Computed values

Compound; Symmetry; Case; Theory; Remark; Result; measured
triclinic WIn2CuO4; #1; -; r2SCAN meta-GGA; -; formation energy -1.5 eV/atom; -
cubic InAuZr; #216; -; HSE06 hybrid DFT; -; computed band gap 0.7 eV; -
tetragonal CuLa2SrO5; #123; -; r2SCAN meta-GGA; -; formation energy -2.8 eV/atom; -
Cr3Ge; P4/mmm; -; r2SCAN meta-GGA; -; "shear modulus 61 GPa; Young's modulus 148 GPa"; -
monoclinic MgSiP2; #14; -; r2SCAN meta-GGA; -; "density 2.43 g/cm³; cohesive energy 3.66 eV/atom"; MgSiP2 (chalcopyrite, I-42d): density 2.29 g/cm³ (from lattice constants)
MgNiAs; Pnma; -; r2SCAN meta-GGA; -; "energy given off on taking up N2 2.46 eV per molecule; mass that the first step takes up as N2 1.3 %"; -
orthorhombic Cu2BaO3; #70; -; r²SCAN+U; -; "largest atomic moment 0.61 μB; magnetisation 0.00 T; lead of parallel spins over the best other order -34.6 meV per magnetic atom"; -
monoclinic Nb18Fe4O51; #12; -; r2SCAN meta-GGA; -; formation energy -2.7 eV/atom; -
rhombohedral HgSb2S; #160; -; rev-vdW-DF2; -; magnetic moment 0.0 μB/atom; -
tetragonal ordered Mg0.25Hg0.75Pt; #139; -; r2SCAN meta-GGA; -; volume 17 Å³/atom; -
Mo2Si; I4/mcm; -; r2SCAN meta-GGA; -; computed band gap 0.0 eV; -
double perovskite OsCrCa2O6; -; -; r2SCAN meta-GGA; -; computed least direct gap 1.20 eV; -
Mn4NbN4; P-42m; -; r2SCAN meta-GGA; -; formation energy -0.5 eV/atom; -
NiSc2Se5; P-3m1; -; r²SCAN+rVV10; the magnetic order is undecided; "largest atomic moment 0.46 μB; magnetisation 0.02 T; size of the spin polarisation at Fermi level 43 %; lead of parallel spins over the best other order 0.0 meV per magnetic atom"; -
LiY2Cr3O6(CO3)2; P-1; -; r2SCAN meta-GGA; the magnetic order is undecided; "largest atomic moment 2.37 μB; magnetisation 0.00 T; lead of parallel spins over the best other order -86 meV per magnetic atom"; -
Pd2O3; Cmce; -; r2SCAN meta-GGA; -; magnetic moment 0.0 μB/atom; -
perovskite BaZrS3; Pnma; -; HSEsol; -; volume 24 Å³/atom; -
orthorhombic InMnPd2; #51; -; r2SCAN meta-GGA; -; formation energy -0.5 eV/atom; -
triclinic CsSiNH4F14; #1; -; r2SCAN meta-GGA; -; "density 2.56 g/cm³; cohesive energy 3.42 eV/atom"; -
hexagonal Pd2Se3; #194; spin-restricted; r²SCAN+rVV10; -; computed band gap 0.0 eV; -
monoclinic Ti3Hf2C4; #12; (001) slab; r2SCAN meta-GGA; -; work function 3.3 eV; -
monoclinic Sn6Ag3As; #6; -; r2SCAN meta-GGA; -; volume 28 Å³/atom; -
monoclinic GaHgTeSeI; #8; -; r²SCAN+rVV10; -; magnetic moment 0.0 μB/atom; -
monoclinic Co2Nb; #12; -; r²SCAN+rVV10; -; computed band gap 0.0 eV; Co2Nb (MgCu2 type, Fd-3m): band gap 0 eV (a metal, no gap)